Simulation summary

Within r2SCAN, Ta grain-boundary diffusion in the (112̄3)[11̄00] symmetric tilt GB of HCP Ru (remark: this method missed its lab check) is found to have a migration energy of the Ta–vacancy pair on Ru sites along [11̄00] of 1.74 eV and a migration energy of the Ta–vacancy pair on Ru sites along [112̄2̄] of 1.74 eV.
Within ωB97M-V/SMD//B3LYP-D4, the wet-etch step in which H₃PO₄ in water breaks the Si-O bond of the SiO₂ cluster model Si(OSiH₃)(OH)₂-OSiH₃ (no further explicit waters, etchant at 1 mol/L, associative path) (remark: this method missed its lab check) is found to have a maximum Gibbs energy rise from the reactants or any minimum to a later transition state at 25 °C of 78.5 kJ/mol, a log10 k (Eyring, per bond, k in s⁻¹, 25 °C, 1 M etchant) of -1.0 and a dilute-limit log k at 25 °C (k = second-order Eyring rate constant per bond in M⁻¹ s⁻¹) of -1.0.
Within HSE06-D3(BJ)//r2SCAN+rVV10, the ligand transfer O* + TiF4 → O-TiF3* + F*, which hands F to a top Al atom (originally bonded to 3 O) on bare amorphous Al2O3 (1.11 nm² cell) (remark: not checked against measurements; includes a rearrangement of the surface; one patch of a glass that a learned potential made) is found to have a ΔE from the separated reactants to the product of -2.71 eV.
Within DD-PBE0, H_i in a-In-Sb-O (In:Sb = 5:1) (remark: a learned potential made the glass; not checked against measurements; only 4 of 12 sites gave a value; a larger cell would probably lower r2SCAN's barrier at most sites) is found to have a standard deviation over sites of the lowest single-hop barrier, charge -1, from H on metal to a hydroxyl of 0.12 eV.
The etch step *Al + *OH + HCl(g) + H2O(g) → *Al-Cl + H2O(g) + H2O(g) (HCl turning OH into H2O, with H2O as the proton's relay) on AlN(0001), with OH on three in four of the top Al atoms and H2O on the rest (1.00 nm² cell) was studied in RPBE//r2SCAN+rVV10 (remark: not checked against measurements; the polar slab has an unscreened field; the surface is metastable, as it has a lower form), where its pre-reaction coadsorption energy of the two molecules (negative values indicate binding) equals -0.22 eV.
adsorbed CF₃CCHC(CF₃)O on θ-CuAl₂(101) with mixed Al/Cu termination was studied in RPBE//rev-vdW-DF2 (remark: the same calculation in rev-vdW-DF2 missed its lab check), where its formation energy referenced to gas-phase H₂O, CH₄, HF and H₂ equals 10.50 eV.
Within PBEsol, the band of the bend of GeH bonded to Ge and two Si (mixed with the wag of AsH2 bonded to Ge; 2 modes per cell) at the reacting site after the step AsH3(g) → AsH2* + H* (at two bonded surface atoms (bare Ge and bare Ge)) on otherwise H-covered Si(110) (1.3 nm² cell) (remark: the product may have lower forms) is found to have a harmonic freq. (intensity-weighted avg.) of 553 cm⁻¹.
Within r2SCAN, an O atom (bonded to 3 Ga; 2.77 Å from the defect) at an O vacancy holding two H (charge +2; as one H on metal and a hydroxyl; the missing O was bonded to 1 In and 2 Ga; nearest metals Ga at 1.8 Å, Ga at 1.9 Å, In at 2.5 Å, Ga at 3.2 Å and Ga at 3.6 Å) in a-In-Ga-O (cation ratio In:Ga = 1:5) (remark: not checked against measurements; a learned potential made the glass; without the cell's charged background, about 0.2 eV higher per unit of positive charge; with the core hole its sign may differ) is found to have an initial-state O 1s core-level binding energy shift relative to the O average in the defect-free film of -0.40 eV and an O 1s BE shift (initial state only, same atom, defective minus pristine) of 0.22 eV.
Within RPBE//rev-vdW-DF2, the reaction Ni(CH3CH(CH3)NC(CH3)NC(CH3)CH3)(iPr-amd)* → Ni(iPr-amd)* + CH3CH(CH3)NC(CH3)NC(CH3)CH3* on Al-terminated NiAl(100) (iPr-amd: N,N'-diisopropylacetamidinate) (remark: this method puts whole depositions too far uphill) is found to have a reaction energy E_rxn, non-interacting separate adsorbates of -1.68 eV.
An O atom (bonded to 1 In and 2 Ga; 3.41 Å from the defect) at an O vacancy holding one H (charge +1; as H on metal; the missing O was bonded to 1 In, 1 Ga and 1 Zn; nearest metals Ga at 1.7 Å, In at 2.0 Å, Zn at 3.2 Å, Ga at 3.2 Å and In at 3.7 Å) in a-InGaZnO (In:Ga:Zn = 3:2:1) was studied in r2SCAN (remark: such values missed their lab check; a learned potential made the glass; includes a lasting rearrangement of the glass), where its ¹⁷O C_Q equals 4.08 MHz and its EFG asymmetry parameter η equals 0.20.
A Ga atom (bonded to 4 O; 3.15 Å from the defect) at an O vacancy holding one H (charge -1; as H on metal; the missing O was bonded to 2 In, 1 Ga and 1 Zn; nearest metals In at 2.0 Å, In at 2.2 Å, Zn at 2.5 Å, Ga at 3.0 Å and Zn at 3.1 Å) in a-InGaZnO (In:Ga:Zn = 2:1:3) was studied in HSE06 on r2SCAN geometries (remark: such values missed their lab check; a learned potential made the glass; metals trap two of the electrons, and in HSE06 such forms are almost never as stable as charge +1), where its C_Q(⁷¹Ga) equals 19.7 MHz.
Within PBE0-D3(BJ) on r2SCAN+rVV10 geometries, the reaction Si-O + HCl → Si-Cl + H-O of one molecule with one Si-O bond in B/P co-doped amorphous silica (3 B and 2 P per 14 Si, Si₂₈B₆P₄O₇₅ supercell) (at one 1.62 Å bond picked for a low transition state, with the attacked Si bonded to 4 O, and the leaving O to 2 Si at an angle of 137° to the bond) (remark: the same calculation in r2SCAN+rVV10 missed its lab check on reaction energies; the glass is a bond-switching model) is found to have a ΔEr with respect to the isolated gas molecule and the empty glass host (exothermic if < 0) of 0.55 eV.
Within DD-r2SCAN, a Sc-on-Si substitution adjacent to a vanadium-on-Si substitution in 4H-silicon carbide (in its lowest form at each charge) (remark: its two charges lie on unlike sites or axes; not checked against measurements) is found to have a transition level ε(1−/0) measured from the VBM of 1.78 eV, a pressure derivative of the (0/-1) level position above the valence-band maximum of 14 meV/GPa and a pressure coefficient of EC − ε(0/-1) of -11 meV/GPa.
A C-on-O substitution adjacent to an Y-on-Hf substitution in HfO₂ (hafnium oxide) (No. 29) (in its lowest form at each charge) was studied in HSE06 (remark: the supercell may bias an open shell's anisotropy; not checked against measurements), where its lowest principal value of the force dipole tensor at defect charge q = 0 (positive when it dilates the crystal) equals 0.8 eV, its intermediate eigenvalue of the elastic dipole tensor in charge state 0 (positive for lattice expansion) equals 16.7 eV and its maximum eigenvalue of the elastic dipole tensor Pij for q = 0 (positive = expansive) equals 24.1 eV.
A Tc-on-Si substitution in beta-silicon nitride (charge -2, spin 1/2, about C1 symmetry, nucleus: Si with 4 N at 1.65 to 1.76 Å, 3.03 Å from the atom with the most spin) was studied in r2SCAN on HSE06 geometries (remark: the isotropic part lacks core polarization), where its ²⁹Si a_iso equals -36.6 MHz and its anisotropic ²⁹Si hyperfine constant b (A∥ = a + 2b) equals -1.31 MHz.
solid C3H6NSb (SMILES [CH3][Sb]([CH3])[C]#N) (molecular crystal, space group C2/c, 4 formula units per primitive cell) was studied in r2SCAN-D4//rev-vdW-DF2 (remark: the same calculation in rev-vdW-DF2 missed its lab check on differences between like compounds; melting and decomposition are ignored), where its log10 vapour pressure (Pa) at 25 °C equals 0.8, its log10 vapour pressure (Pa) at 75 °C equals 2.8, its log10 vapour pressure (Pa) at 125 °C equals 4.3 and its sublimation temperature at 1 Torr vapor pressure equals 329 K.